Relaxed structures from a DFT study of these cases:
- a Si dangling bond (backed by three Si, a centre of the Pb family) with added S near the interface of SiO2 on Si(001) (model 3)
- a Si dangling bond (backed by three Si, a centre of the Pb family) near the interface of SiO2 on Si(001) (model 3)

They can include metastable forms and reference structures, such as a clean host or a free molecule. Learned potentials proposed many of the starting structures, and made any amorphous part.

A periodic cell (H5O69SSi133, charge +1), relaxed in r2SCAN:
208
Lattice="10.8886 0 0 0 10.8886 0 0.5359 0.1607 30.0152" pbc="T T T"
O 8.328 2.712 0.234
O 2.824 8.199 0.157
Si 4.408 4.102 0.638
Si 1.673 7.105 0.604
Si 3.945 9.321 0.621
Si 1.304 1.271 0.71
Si 9.148 9.095 0.733
Si 7.261 1.567 0.76
Si 9.449 3.773 0.823
Si 7.458 7.377 0.75
Si 2.824 5.409 1.841
Si 8.331 5.52 1.949
Si 5.586 8.208 1.929
Si 2.849 0.039 1.969
Si 0.097 8.208 1.959
Si 5.687 2.768 2.052
Si 8.306 10.844 2.081
Si 0.05 2.606 2.163
Si 4.223 6.765 3.245
Si 4.236 1.391 3.324
Si 1.487 4.085 3.305
Si 1.458 9.574 3.331
Si 6.989 4.172 3.384
Si 9.714 6.794 3.362
Si 6.843 9.57 3.391
Si 9.63 1.266 3.505
Si 2.849 8.154 4.613
Si 2.853 2.743 4.677
Si 8.291 2.741 4.74
Si 0.159 5.432 4.717
Si 5.556 5.473 4.704
Si 8.276 8.171 4.673
Si 5.533 0.041 4.751
Si 0.143 10.848 4.801
Si 1.512 6.82 6.04
Si 4.166 9.518 6.038
Si 1.496 1.381 6.072
Si 6.91 1.4 6.089
Si 4.202 4.104 6.056
Si 9.673 4.08 6.078
Si 6.919 6.832 6.062
Si 9.622 9.502 6.091
Si 11.016 2.72 7.443
Si 5.551 2.754 7.43
Si 8.284 5.448 7.4
Si 2.848 5.465 7.423
Si 11.007 8.147 7.409
Si 5.542 8.189 7.417
Si 2.829 10.884 7.412
Si 8.274 10.906 7.429
Si 4.186 1.375 8.749
Si 9.633 1.371 8.806
Si 1.486 4.091 8.778
Si 6.927 4.106 8.782
Si 4.197 6.826 8.802
Si 9.648 6.792 8.762
Si 1.455 9.53 8.768
Si 6.891 9.561 8.779
Si 5.53 0.056 10.129
Si 2.85 2.724 10.124
Si 10.994 5.428 10.126
Si 5.573 5.458 10.148
Si 2.808 8.19 10.15
Si 8.262 8.159 10.081
Si 10.996 10.879 10.143
Si 8.268 2.749 10.165
Si 9.595 9.503 11.45
Si 1.484 1.37 11.475
Si 6.858 1.417 11.519
Si 4.219 4.072 11.492
Si 9.643 4.106 11.526
Si 1.456 6.777 11.486
Si 6.937 6.827 11.495
Si 4.162 9.6 11.48
Si 11.027 2.719 12.828
Si 2.859 5.422 12.824
Si 10.892 8.079 12.803
Si 5.549 8.238 12.77
Si 8.214 10.871 12.769
Si 8.28 5.475 12.901
Si 2.817 10.938 12.898
Si 5.54 2.785 12.97
Si 1.361 9.472 14.047
Si 9.582 1.336 14.058
Si 4.245 6.853 14.096
Si 1.52 4.06 14.196
Si 6.874 9.551 14.185
Si 4.135 1.431 14.349
Si 6.93 4.19 14.335
Si 9.592 6.809 14.34
Si 2.716 8.095 15.367
Si 10.858 10.764 15.38
Si 8.359 2.716 15.508
Si 5.628 0.085 15.624
Si 11.049 5.384 15.561
Si 5.679 5.784 15.63
Si 2.999 2.993 15.743
Si 8.184 8.251 15.655
O 1.073 0.829 16.141
Si 4.021 9.572 16.513
Si 10.09 3.643 16.789
Si 7.267 1.229 16.939
Si 4.15 4.651 16.863
Si 1.715 6.561 16.867
Si 9.36 9.805 16.901
O 2.309 2.611 17.237
Si 6.721 7.254 17.219
Si 0.802 1.99 17.251
O 2.957 5.647 17.419
O 8.328 10.975 17.439
O 4.923 4.019 18.145
O 0.953 7.197 18.144
O 6.723 2.07 18.219
H 9.678 4.041 18.151
O 9.967 9.075 18.231
S 3.364 9.573 18.49
O 11.172 1.228 18.573
Si 5.324 8.597 18.694
O 7.456 4.576 18.807
Si 6.252 3.478 18.874
O 9.406 6.546 18.882
Si 10.537 7.722 18.927
Si 7.848 6.126 19.143
O 6.173 9.803 19.399
O 5.027 7.423 19.788
Si 10.938 1.244 20.174
O 5.856 3.212 20.398
O 11.006 8.118 20.418
O 9.356 1.204 20.567
O 0.718 2.608 20.688
O 7.64 6.337 20.743
O 0.708 10.759 20.747
O 4.747 0.837 20.776
Si 5.73 10.454 20.847
O 3.292 2.972 21.046
Si 4.765 2.387 21.263
O 1.64 4.985 21.431
Si 4.669 7.689 21.367
Si 10.934 9.417 21.388
O 7.077 10.974 21.532
Si 1.818 3.36 21.598
O 3.127 7.278 21.593
O 4.96 9.264 21.649
Si 8.656 0.277 21.712
O 9.36 9.709 21.656
Si 7.103 6.134 22.271
O 5.619 6.78 22.289
Si 2.384 6.067 22.381
O 7.06 4.571 22.699
O 5.277 2.55 22.787
O 0.801 9.118 22.765
O 8.882 0.953 23.149
O 1.54 2.836 23.094
O 3.526 5.215 23.146
O 7.983 6.961 23.341
O 1.397 6.687 23.491
Si 6.27 3.504 23.647
H 1.995 3.232 23.846
Si 0.769 8.087 24.006
O 7.267 2.546 24.474
O 10.166 7.789 24.486
Si 8.142 1.186 24.563
O 5.395 4.356 24.709
Si 3.965 5.096 24.692
Si 8.703 7.219 24.77
O 7.215 10.78 24.922
O 1.58 8.736 25.218
O 2.788 4.173 25.327
O 4.059 6.551 25.37
O 9.325 1.395 25.637
O 8.768 5.795 25.551
O 7.974 8.342 25.686
O 5.461 8.806 25.718
Si 6.904 9.535 25.927
H 2.975 10.675 26.035
O 0.778 2.676 26.167
Si 4.575 7.647 26.45
Si 2.25 9.483 26.484
Si 2.055 3.551 26.628
Si 10.194 2.226 26.705
O 9.399 3.603 27.04
Si 8.999 5.176 27.031
O 3.301 8.396 27.114
O 3.129 2.599 27.362
O 5.296 4.147 27.437
O 6.942 10.165 27.426
O 1.114 9.94 27.549
O 1.647 4.781 27.583
O 5.446 6.827 27.552
O 5.397 1.441 27.731
O 10.198 6.036 27.73
O 10.426 1.207 27.949
O 7.625 5.334 27.857
Si 4.585 2.805 28.025
Si 6.042 5.431 28.119
Si 6.166 0.222 28.485
Si 0.605 5.525 28.565
Si 11.066 10.745 28.593
O 9.935 9.731 29.175
O 1.404 6.727 29.288
H 7.702 7.308 29.333
O 5.103 10.193 29.296
O 7.228 0.917 29.479
O 4.431 3.089 29.615
O 10.949 4.44 29.625
H 2.335 2.369 29.714
O 5.776 5.346 29.724
O 1.009 0.269 29.915

A periodic cell (H5O69SSi133, charge +1), relaxed in r2SCAN:
208
Lattice="10.8886 0 0 0 10.8886 0 0.5359 0.1607 30.0152" pbc="T T T"
O 2.806 8.204 0.148
O 8.313 2.716 0.241
Si 4.393 4.115 0.625
Si 1.65 7.112 0.594
Si 3.928 9.326 0.613
Si 1.279 1.3 0.708
Si 9.132 9.111 0.737
Si 7.244 1.572 0.764
Si 9.426 3.789 0.821
Si 7.441 7.393 0.761
Si 2.811 5.422 1.841
Si 5.568 8.223 1.938
Si 2.826 0.047 1.958
Si 5.668 2.78 2.049
Si 8.313 5.533 1.959
Si 0.083 8.219 1.96
Si 8.293 10.856 2.093
Si 10.926 2.635 2.169
Si 4.218 1.398 3.322
Si 1.478 4.103 3.318
Si 4.211 6.776 3.255
Si 1.447 9.582 3.335
Si 6.973 4.178 3.389
Si 9.704 6.804 3.368
Si 6.831 9.579 3.405
Si 9.622 1.283 3.512
Si 2.841 8.167 4.628
Si 2.846 2.751 4.687
Si 0.149 5.449 4.733
Si 5.547 5.482 4.716
Si 8.269 8.18 4.686
Si 5.52 0.055 4.762
Si 8.28 2.754 4.753
Si 0.136 10.86 4.809
Si 1.492 1.388 6.086
Si 6.902 1.409 6.105
Si 4.198 4.109 6.07
Si 9.662 4.095 6.096
Si 1.506 6.831 6.06
Si 6.917 6.836 6.077
Si 4.16 9.531 6.058
Si 9.619 9.51 6.104
Si 2.848 5.472 7.44
Si 8.278 5.459 7.434
Si 5.545 8.198 7.43
Si 11.005 8.16 7.434
Si 2.824 10.896 7.442
Si 8.272 10.913 7.445
Si 11.013 2.732 7.454
Si 5.547 2.763 7.454
Si 4.186 1.386 8.784
Si 9.636 1.379 8.818
Si 1.488 4.095 8.796
Si 6.918 4.109 8.82
Si 4.203 6.835 8.815
Si 9.652 6.804 8.796
Si 1.455 9.536 8.805
Si 6.894 9.564 8.799
Si 8.268 8.175 10.119
Si 2.845 2.738 10.164
Si 8.273 2.743 10.188
Si 11.012 5.437 10.151
Si 5.559 5.471 10.184
Si 2.828 8.193 10.175
Si 5.532 10.941 10.154
Si 10.995 10.899 10.174
Si 1.499 1.365 11.522
Si 6.864 1.409 11.544
Si 4.195 4.097 11.546
Si 9.66 4.102 11.536
Si 1.486 6.776 11.517
Si 6.938 6.834 11.524
Si 9.598 9.532 11.494
Si 4.171 9.602 11.521
Si 10.951 8.122 12.799
Si 5.56 8.238 12.814
Si 8.188 10.868 12.845
Si 11.034 2.725 12.869
Si 2.855 5.446 12.934
Si 8.305 5.465 12.901
Si 5.533 2.78 12.965
Si 2.833 10.935 12.956
Si 9.619 1.323 14.101
Si 1.412 9.441 14.132
Si 4.268 6.892 14.194
Si 1.515 4.008 14.303
Si 6.928 4.177 14.302
Si 9.638 6.841 14.273
Si 6.854 9.533 14.276
Si 4.186 1.432 14.379
Si 10.885 10.757 15.422
Si 8.29 2.673 15.537
Si 2.809 8.171 15.513
Si 11.075 5.502 15.601
Si 5.752 5.764 15.637
Si 8.263 8.206 15.636
Si 5.547 10.925 15.699
Si 3.035 2.951 15.812
O 1.097 0.88 16.106
Si 9.856 3.903 16.673
Si 4.23 4.627 16.875
Si 1.82 6.586 16.935
Si 4.027 9.57 16.902
Si 9.404 9.748 16.928
Si 7.24 1.121 16.974
Si 6.965 7.082 17.243
O 2.487 2.451 17.326
O 3.014 5.591 17.445
O 8.342 10.895 17.451
Si 1.627 1.107 17.611
H 10.347 3.459 17.993
O 5.099 4.04 18.121
O 1.107 7.215 18.245
O 9.985 8.967 18.246
O 6.746 1.961 18.275
Si 5.45 8.498 18.379
S 2.739 10.406 18.418
O 0.331 1.255 18.569
O 7.693 4.382 18.83
Si 6.367 3.408 18.891
O 9.618 6.39 18.946
Si 10.641 7.67 18.985
Si 8.043 5.97 19.121
O 6.02 9.813 19.203
O 4.813 7.497 19.516
Si 10.925 1.244 20.173
O 5.887 3.204 20.4
O 9.332 1.177 20.492
O 11.039 8.124 20.478
O 4.737 0.843 20.717
O 0.686 2.604 20.71
O 7.724 6.25 20.691
Si 5.669 10.417 20.684
O 0.701 10.78 20.783
O 3.288 2.976 20.984
Si 4.583 7.679 21.123
Si 4.76 2.38 21.227
O 7.059 10.867 21.344
O 1.615 4.965 21.42
Si 10.944 9.436 21.43
O 3.063 7.256 21.462
O 4.905 9.23 21.487
Si 8.603 0.252 21.63
Si 1.823 3.348 21.583
O 9.364 9.713 21.667
O 5.562 6.727 21.976
Si 7.038 6.11 22.172
Si 2.366 6.077 22.326
O 6.993 4.564 22.658
O 5.234 2.535 22.765
O 0.804 9.165 22.819
O 8.742 0.987 23.049
O 1.602 2.807 23.082
O 3.521 5.259 23.112
O 7.785 6.97 23.319
O 1.393 6.703 23.443
Si 6.217 3.506 23.623
H 2.031 3.234 23.832
Si 0.702 8.056 23.99
O 10.065 7.715 24.301
Si 8.099 1.21 24.509
O 7.22 2.568 24.468
O 5.346 4.357 24.687
Si 3.932 5.126 24.663
Si 8.605 7.21 24.699
O 7.194 10.801 24.91
O 2.745 4.219 25.304
O 4.051 6.578 25.344
O 1.399 8.616 25.313
O 9.334 1.423 25.527
O 8.698 5.801 25.511
O 7.962 8.364 25.646
O 5.446 8.828 25.719
Si 6.893 9.553 25.912
H 2.851 10.61 25.891
O 0.763 2.695 26.155
Si 4.557 7.665 26.437
Si 2.171 9.445 26.466
Si 10.165 2.234 26.645
Si 2.041 3.571 26.61
O 9.356 3.604 26.983
Si 8.969 5.183 26.985
O 3.274 8.408 27.09
O 3.131 2.617 27.322
O 5.302 4.154 27.424
O 6.941 10.18 27.415
O 5.423 6.837 27.538
O 1.644 4.781 27.596
O 1.111 9.961 27.579
O 5.385 1.446 27.734
O 10.193 6.029 27.664
O 7.618 5.358 27.848
O 10.364 1.197 27.882
Si 4.577 2.818 28.008
Si 6.033 5.445 28.106
Si 6.159 0.226 28.481
Si 0.578 5.534 28.544
Si 11.024 10.772 28.581
O 9.908 9.749 29.178
O 1.368 6.737 29.282
H 7.685 7.32 29.344
O 5.099 10.187 29.288
O 7.215 0.918 29.484
O 4.412 3.109 29.597
O 10.898 4.463 29.605
H 2.331 2.394 29.719
O 5.763 5.359 29.712
O 0.939 0.34 29.907

A periodic cell (H5O69SSi133, net moment 1 μB), relaxed in r2SCAN:
208
Lattice="10.8886 0 0 0 10.8886 0 0.5359 0.1607 30.0152" pbc="T T T"
O 2.818 8.193 0.143
O 8.325 2.706 0.238
Si 4.406 4.111 0.624
Si 1.663 7.102 0.597
Si 3.94 9.315 0.615
Si 1.29 1.292 0.71
Si 9.146 9.102 0.738
Si 7.254 1.563 0.765
Si 9.438 3.777 0.825
Si 7.457 7.381 0.762
Si 2.824 5.412 1.841
Si 5.582 8.211 1.938
Si 2.836 0.036 1.959
Si 5.68 2.772 2.048
Si 8.327 5.521 1.962
Si 0.096 8.209 1.961
Si 8.304 10.846 2.092
Si 0.047 2.622 2.172
Si 4.231 1.387 3.321
Si 1.493 4.089 3.318
Si 4.225 6.764 3.257
Si 1.461 9.57 3.339
Si 6.986 4.165 3.393
Si 9.719 6.793 3.371
Si 6.844 9.568 3.406
Si 9.634 1.269 3.515
Si 2.855 8.155 4.631
Si 2.86 2.738 4.689
Si 0.165 5.436 4.734
Si 5.561 5.469 4.718
Si 8.283 8.168 4.687
Si 5.534 0.043 4.761
Si 8.293 2.739 4.756
Si 0.149 10.847 4.812
Si 1.508 1.374 6.089
Si 6.915 1.395 6.11
Si 4.211 4.095 6.074
Si 9.681 4.079 6.095
Si 1.522 6.818 6.065
Si 6.932 6.823 6.079
Si 4.175 9.519 6.06
Si 9.633 9.497 6.108
Si 8.297 5.443 7.43
Si 2.862 5.457 7.445
Si 11.02 8.147 7.438
Si 5.559 8.185 7.432
Si 2.841 10.882 7.444
Si 0.139 2.716 7.457
Si 5.561 2.749 7.457
Si 8.286 10.899 7.45
Si 4.201 1.372 8.79
Si 9.652 1.364 8.824
Si 1.502 4.078 8.8
Si 6.941 4.096 8.816
Si 4.221 6.82 8.819
Si 9.667 6.787 8.796
Si 1.47 9.524 8.807
Si 6.908 9.548 8.806
Si 8.283 8.155 10.12
Si 2.861 2.724 10.169
Si 8.288 2.731 10.192
Si 11.023 5.418 10.153
Si 5.589 5.456 10.178
Si 2.84 8.179 10.176
Si 5.549 10.928 10.161
Si 11.01 10.884 10.179
Si 1.506 1.357 11.53
Si 4.231 4.084 11.534
Si 9.671 4.088 11.548
Si 1.504 6.755 11.514
Si 6.959 6.815 11.537
Si 9.614 9.504 11.492
Si 4.184 9.588 11.525
Si 6.886 1.391 11.552
Si 10.956 8.082 12.797
Si 5.575 8.226 12.817
Si 8.223 10.849 12.842
Si 11.047 2.715 12.879
Si 2.893 5.426 12.91
Si 8.316 5.45 12.926
Si 5.556 2.769 12.968
Si 2.839 10.92 12.955
Si 9.605 1.331 14.117
Si 1.406 9.419 14.116
Si 4.277 6.885 14.195
Si 1.531 4.044 14.277
Si 6.947 4.149 14.334
Si 9.664 6.813 14.309
Si 6.868 9.528 14.274
Si 4.193 1.424 14.375
Si 10.887 10.744 15.405
Si 2.801 8.161 15.508
Si 8.339 2.68 15.561
Si 11.088 5.435 15.604
Si 5.759 5.753 15.643
Si 8.269 8.197 15.636
Si 5.557 10.924 15.698
Si 3.028 2.954 15.782
O 1.17 0.783 16.09
Si 9.97 3.794 16.741
Si 4.218 4.621 16.866
Si 1.799 6.563 16.912
Si 4.023 9.568 16.894
Si 9.401 9.753 16.922
Si 7.253 1.14 16.963
Si 6.964 7.082 17.246
O 2.477 2.451 17.296
O 3.011 5.592 17.441
O 8.336 10.893 17.454
Si 1.638 1.098 17.592
O 5.056 4.019 18.128
H 10.03 3.76 18.215
O 1.095 7.207 18.227
O 9.987 8.98 18.248
O 6.74 1.965 18.276
Si 5.442 8.49 18.367
S 2.776 10.429 18.434
O 0.331 1.254 18.54
Si 6.327 3.401 18.899
O 7.613 4.407 18.909
O 9.599 6.414 18.973
Si 10.636 7.673 18.972
Si 8.026 5.981 19.126
O 6.007 9.799 19.215
O 4.807 7.486 19.512
Si 10.905 1.243 20.135
O 5.832 3.167 20.404
O 9.312 1.158 20.461
O 11.054 8.132 20.466
O 0.64 2.606 20.701
O 7.723 6.294 20.707
Si 5.659 10.39 20.695
O 4.711 0.802 20.767
O 0.692 10.794 20.771
O 3.242 2.925 21.019
Si 4.576 7.655 21.114
Si 4.724 2.347 21.244
O 1.599 4.955 21.403
Si 10.949 9.441 21.41
O 7.05 10.848 21.354
O 3.051 7.245 21.456
O 4.913 9.195 21.506
Si 8.597 0.243 21.612
Si 1.776 3.336 21.579
O 9.37 9.711 21.669
O 5.533 6.685 21.976
Si 7.024 6.102 22.163
Si 2.348 6.066 22.309
O 6.997 4.548 22.642
O 5.21 2.528 22.781
O 0.812 9.172 22.806
O 8.738 0.993 23.029
O 1.52 2.829 23.088
O 3.492 5.242 23.107
O 7.741 6.959 23.34
O 1.371 6.694 23.425
Si 6.212 3.501 23.609
H 1.977 3.244 23.826
Si 0.688 8.054 23.963
O 10.043 7.726 24.258
Si 8.101 1.21 24.491
O 7.212 2.562 24.462
Si 3.929 5.123 24.648
O 5.351 4.369 24.672
Si 8.598 7.207 24.69
O 7.206 10.795 24.904
O 2.755 4.212 25.31
O 4.047 6.58 25.323
O 1.373 8.593 25.305
O 9.338 1.428 25.509
O 8.723 5.803 25.506
O 7.967 8.357 25.653
O 5.451 8.827 25.714
H 2.833 10.591 25.849
Si 6.899 9.55 25.908
O 0.769 2.688 26.156
Si 4.556 7.661 26.419
Si 2.158 9.432 26.442
Si 10.167 2.229 26.634
Si 2.048 3.564 26.611
O 9.362 3.601 26.977
Si 8.978 5.181 26.981
O 3.269 8.404 27.067
O 3.134 2.609 27.326
O 5.307 4.143 27.415
O 6.947 10.177 27.41
O 5.415 6.826 27.523
O 1.648 4.775 27.594
O 1.111 9.96 27.561
O 5.388 1.436 27.731
O 10.197 6.021 27.674
O 7.617 5.357 27.83
O 10.358 1.185 27.867
Si 4.583 2.809 28.007
Si 6.033 5.438 28.094
Si 6.166 0.219 28.481
Si 0.585 5.524 28.55
Si 11.03 10.767 28.572
O 9.921 9.742 29.176
O 1.378 6.727 29.283
H 7.705 7.305 29.343
O 5.11 10.177 29.287
O 7.223 0.915 29.479
O 4.426 3.103 29.594
O 10.91 4.448 29.607
H 2.349 2.394 29.732
O 5.769 5.354 29.7
O 0.955 0.345 29.886

A periodic cell (H5O69SSi133, charge -1), relaxed in r2SCAN:
208
Lattice="10.8886 0 0 0 10.8886 0 0.5359 0.1607 30.0152" pbc="T T T"
O 2.825 8.19 0.136
O 8.333 2.704 0.236
Si 4.417 4.104 0.625
Si 1.669 7.101 0.594
Si 3.943 9.314 0.614
Si 1.293 1.297 0.709
Si 9.155 9.1 0.739
Si 7.263 1.561 0.766
Si 9.441 3.778 0.827
Si 7.464 7.382 0.759
Si 2.834 5.411 1.834
Si 5.591 8.214 1.934
Si 2.842 0.037 1.952
Si 5.693 2.772 2.048
Si 8.335 5.523 1.96
Si 0.108 8.209 1.958
Si 8.319 10.847 2.092
Si 0.057 2.628 2.172
Si 4.242 1.387 3.314
Si 1.506 4.093 3.315
Si 4.239 6.762 3.251
Si 1.475 9.569 3.333
Si 6.999 4.165 3.391
Si 9.731 6.794 3.365
Si 6.858 9.569 3.402
Si 9.65 1.271 3.515
Si 2.873 8.156 4.624
Si 2.876 2.74 4.681
Si 0.181 5.442 4.727
Si 5.576 5.471 4.715
Si 8.3 8.171 4.682
Si 5.548 0.047 4.754
Si 8.309 2.744 4.754
Si 0.17 10.848 4.806
Si 1.532 1.373 6.082
Si 6.929 1.399 6.104
Si 4.228 4.094 6.067
Si 9.698 4.086 6.088
Si 1.54 6.822 6.055
Si 6.954 6.824 6.071
Si 4.197 9.52 6.052
Si 9.653 9.502 6.102
Si 0.156 2.716 7.437
Si 2.88 5.459 7.432
Si 8.322 5.451 7.427
Si 0.155 8.153 7.429
Si 5.589 8.191 7.42
Si 2.872 10.887 7.44
Si 8.306 10.907 7.44
Si 5.579 2.753 7.455
Si 4.236 1.366 8.798
Si 9.668 1.379 8.812
Si 1.518 4.071 8.777
Si 6.963 4.102 8.807
Si 4.248 6.822 8.794
Si 9.694 6.799 8.793
Si 1.493 9.535 8.794
Si 6.943 9.548 8.798
Si 2.872 2.721 10.149
Si 11.042 5.406 10.131
Si 2.875 8.185 10.143
Si 8.322 8.173 10.129
Si 8.31 2.742 10.191
Si 5.614 5.469 10.162
Si 5.61 10.929 10.168
Si 11.024 10.896 10.158
Si 1.502 1.368 11.511
Si 4.253 4.081 11.492
Si 9.675 4.112 11.55
Si 1.544 6.746 11.454
Si 6.989 6.824 11.525
Si 9.649 9.538 11.504
Si 4.232 9.576 11.5
Si 6.953 1.385 11.582
Si 11.005 8.073 12.728
Si 5.63 8.236 12.82
Si 11.058 2.74 12.867
Si 5.578 2.781 12.932
Si 2.934 5.442 12.858
Si 8.323 5.479 12.948
Si 2.876 10.927 12.887
Si 8.316 10.888 12.933
Si 1.619 9.28 14.008
Si 9.632 1.462 14.238
Si 1.531 4.111 14.202
Si 4.385 6.811 14.164
Si 4.196 1.431 14.308
Si 6.943 4.127 14.334
Si 9.703 6.864 14.289
Si 6.899 9.551 14.301
O 0.595 9.83 15.144
Si 2.918 8.042 15.448
Si 8.329 2.772 15.644
Si 11.004 5.384 15.558
Si 2.964 2.949 15.662
Si 5.762 5.685 15.681
Si 8.29 8.216 15.676
Si 5.513 10.939 15.665
Si 10.725 0.195 15.85
Si 1.694 6.562 16.821
Si 3.974 9.566 16.844
Si 9.371 4.436 16.902
Si 4.111 4.612 16.869
Si 7.123 1.208 16.977
O 2.134 2.336 16.962
Si 9.207 9.848 17.081
Si 6.965 7.058 17.262
Si 1.277 1.044 17.42
O 2.877 5.567 17.402
O 8.046 10.883 17.603
H 10.148 3.706 17.956
O 0.978 7.305 18.087
O 4.88 4.071 18.2
O 6.536 2.025 18.26
Si 5.389 8.498 18.349
S 2.598 10.466 18.251
O 9.826 9.036 18.374
O 11.143 1.399 18.633
Si 6.147 3.426 18.961
Si 10.588 7.721 18.978
O 7.432 4.399 19.098
Si 8.015 5.949 19.111
O 9.591 6.451 19.107
O 5.891 9.802 19.248
O 4.742 7.476 19.485
Si 10.801 1.285 20.197
O 5.617 3.116 20.441
O 11.135 8.177 20.44
O 9.204 1.12 20.474
O 7.705 6.322 20.713
Si 5.579 10.339 20.745
O 0.631 10.846 20.811
O 4.599 0.723 20.874
O 0.436 2.637 20.876
Si 4.531 7.597 21.09
O 3.069 2.803 21.159
Si 4.576 2.274 21.322
O 3.004 7.2 21.443
Si 10.932 9.456 21.402
O 6.976 10.788 21.408
O 1.528 4.939 21.452
O 4.873 9.116 21.549
Si 8.533 0.177 21.618
O 9.335 9.659 21.646
Si 1.63 3.323 21.695
O 5.47 6.597 21.939
Si 6.982 6.062 22.128
Si 2.303 6.05 22.325
O 6.962 4.498 22.6
O 5.129 2.495 22.838
O 0.777 9.186 22.815
O 8.719 0.914 23.043
O 3.445 5.218 23.124
O 1.369 2.903 23.232
O 7.644 6.908 23.358
O 1.354 6.705 23.453
Si 6.18 3.477 23.592
H 1.919 3.289 23.92
Si 0.632 8.056 23.954
O 9.979 7.713 24.193
O 7.195 2.542 24.438
Si 8.085 1.192 24.49
Si 3.925 5.114 24.648
O 5.355 4.377 24.665
Si 8.549 7.183 24.663
O 7.184 10.79 24.936
O 2.77 4.199 25.343
O 4.04 6.575 25.317
O 1.268 8.586 25.33
O 9.324 1.435 25.507
O 8.726 5.791 25.497
O 7.939 8.331 25.647
O 5.428 8.83 25.74
H 2.799 10.553 25.797
Si 6.887 9.534 25.92
O 0.765 2.686 26.19
Si 4.53 7.653 26.42
Si 2.116 9.417 26.425
Si 10.152 2.229 26.636
Si 2.051 3.554 26.635
O 9.347 3.6 26.983
Si 8.973 5.182 26.974
O 3.226 8.386 27.047
O 3.135 2.592 27.348
O 5.309 4.133 27.416
O 6.955 10.151 27.428
O 5.383 6.818 27.53
O 1.658 4.772 27.611
O 1.115 9.983 27.567
O 5.402 1.427 27.726
O 10.198 6.015 27.669
O 7.609 5.374 27.817
O 10.331 1.182 27.87
Si 4.593 2.797 28.01
Si 6.026 5.437 28.09
Si 6.175 0.21 28.484
Si 0.585 5.525 28.551
Si 11.021 10.775 28.574
O 9.924 9.736 29.175
O 1.372 6.732 29.283
H 7.715 7.307 29.34
O 5.108 10.178 29.286
O 7.229 0.91 29.482
O 4.445 3.088 29.599
O 10.911 4.449 29.606
H 2.356 2.393 29.728
O 5.775 5.347 29.697
O 0.939 0.361 29.889
